DFT results

- Nb$_{3}$SeI$_{3}$Br$_{4}$ (P3m1): r2SCAN+rVV10 Nb-site V$_{zz}$ -8.14 ×10²¹ V/m², EFG asymmetry parameter η at the Nb site 0.05, magnitude of the Nb quadrupole coupling constant 63.0 MHz, highest-frequency Nb NQR line 10.5 MHz, Se-site V$_{zz}$ -3.76 ×10²¹ V/m², EFG asymmetry parameter η at the Se site 0.00
- MgGa$_{2}$ (P6$_{3}$/mmc): r²SCAN Mg-site V$_{zz}$ 0.30 ×10²¹ V/m², EFG asymmetry parameter η at the Mg site 0.00, magnitude of the Mg quadrupole coupling constant 1.45 MHz, highest-frequency Mg NQR line 0.435 MHz, Ga-site V$_{zz}$ 2.76 ×10²¹ V/m², EFG asymmetry parameter η at the Ga site 0.00
- TlBiSnBr$_{6}$ (P4$_{2}$nm): r2SCAN+rVV10 Tl-site V$_{zz}$ -2.29 ×10²¹ V/m², EFG asymmetry parameter η at the Tl site 0.91, Bi-site V$_{zz}$ -8.65 ×10²¹ V/m², EFG asymmetry parameter η at the Bi site 0.64, magnitude of the Bi quadrupole coupling constant 88.2 MHz, highest-frequency Bi NQR line 14.2 MHz
- La2RuAg (P2/m): r²SCAN La-site V$_{zz}$ 8.29 ×10²¹ V/m², EFG asymmetry parameter η at the La site 0.28, magnitude of the La quadrupole coupling constant 41.3 MHz, highest-frequency La NQR line 8.78 MHz, Ru-site V$_{zz}$ -10.9 ×10²¹ V/m², EFG asymmetry parameter η at the Ru site 0.22
- BaNiPuO6 (C2/c): r2SCAN+U Ba-site V$_{zz}$ -15.9 ×10²¹ V/m², EFG asymmetry parameter η at the Ba site 0.31, magnitude of the Ba quadrupole coupling constant 90.7 MHz, highest-frequency Ba NQR line 46.1 MHz, Ni-site V$_{zz}$ -3.04 ×10²¹ V/m², EFG asymmetry parameter η at the Ni site 0.17
- FePd6Sb (P4/mmm): r²SCAN Fe-site V$_{zz}$ 0.77 ×10²¹ V/m², EFG asymmetry parameter η at the Fe site 0.00, Sb-site V$_{zz}$ 1.48 ×10²¹ V/m², EFG asymmetry parameter η at the Sb site 0.00, magnitude of the Sb quadrupole coupling constant 19.5 MHz, highest-frequency Sb NQR line 5.84 MHz
- C$_{3}$H$_{18}$ClLaNO$_{13}$P$_{3}$ (Cc): r2SCAN+rVV10 N-site V$_{zz}$ -2.51 ×10²¹ V/m², EFG asymmetry parameter η at the N site 0.07, magnitude of the N quadrupole coupling constant 1.24 MHz, highest-frequency N NQR line 0.954 MHz, La-site V$_{zz}$ 5.35 ×10²¹ V/m², EFG asymmetry parameter η at the La site 0.75
- tilasite (CaMg(AsO$_{4}$)F): r²SCAN Ca-site V$_{zz}$ 4.82 ×10²¹ V/m², EFG asymmetry parameter η at the Ca site 0.27, magnitude of the Ca quadrupole coupling constant 4.75 MHz, highest-frequency Ca NQR line 1.01 MHz, Mg-site V$_{zz}$ -1.30 ×10²¹ V/m², EFG asymmetry parameter η at the Mg site 0.61